* orthorhombic FeCoPd$_2$ intermetallic (space group Pmmm): EAM (force field) lowest optical phonon at the zone centre (negative if imaginary) 93.14 cm⁻¹
* monoclinic Ga$_6$PAs$_5$ (space group C2): SevenNet-0 (machine-learned potential) lowest optical phonon at the zone centre (negative if imaginary) 81.64 cm⁻¹
* trigonal ordered Ba$_{1.5}$Ca$_{0.5}$GeO$_4$ (space group P$\bar{3}$m1): MACE-MPA-0 (machine-learned potential) lowest optical phonon at the zone centre (negative if imaginary) -79.97 cm⁻¹
* rhombohedral mercury lithium strontium phosphide Hg$_2$Li$_2$SrP$_2$ (space group R$\bar{3}$m): MACE-MPA-0 (machine-learned potential) lowest optical phonon at the zone centre (negative if imaginary) 42.83 cm⁻¹